{"compound": "KUBr6", "space_group": "Cc", "method": "r2SCAN+rVV10", "conduction-band effective mass [m_0]": 8.80}